Simulation summary

We ran HSE06 on Sr4FeO6 [C2/c] and found that its theoretical direct gap E_g^dir is 1.93 eV.
We ran HSE06 on Ca3WO6 [R-3] and found that its theoretical direct gap E_g^dir is 4.91 eV.
We ran HSE06 on CaHfO3 [I4/mcm] and found that its theoretical direct gap E_g^dir is 5.83 eV, its theoretical electronic band gap E_g with SOC included is 5.70 eV, its calculated density is 6.82 g cm⁻³ and its E_compound − E_competing phases is 64 meV/atom.
When Ba6ZrO8 [Fm-3m] is calculated with HSE06, the theoretical direct gap E_g^dir is 4.00 eV.
We ran HSE06 on CuGaGeS4 [I-4] and found that its theoretical direct gap E_g^dir is 2.76 eV and its theoretical electronic band gap E_g with SOC included is 2.75 eV.
We ran HSE06 on CdZn2S3 [C222_1] and found that its theoretical direct gap E_g^dir is 2.82 eV.
We ran r2SCAN on U3Pt3Sb4 [I-43d] and found that its theoretical direct gap E_g^dir is 0.34 eV and its theoretical electronic band gap E_g with SOC included is 0.27 eV.
When Al2Te2Se [Imm2] is calculated with HSE06, the theoretical direct gap E_g^dir is 2.70 eV and the theoretical electronic band gap E_g with SOC included is 2.58 eV.
We ran HSE06 on Er2HfS5 [Pnma] (remark: 4f levels left out) and found that its theoretical direct gap E_g^dir is 2.08 eV.
We ran HSE06 on Ag4TeS5 [P-1] and found that its theoretical direct gap E_g^dir is 1.76 eV and its theoretical electronic band gap E_g with SOC included is 1.50 eV.
We ran HSE06 on Zn4SeS3 [R3m] and found that its theoretical direct gap E_g^dir is 2.78 eV and its theoretical electronic band gap E_g with SOC included is 2.65 eV.
When LiIn(CO3)2 [R-3] is calculated with HSE06, the theoretical direct gap E_g^dir is 6.24 eV.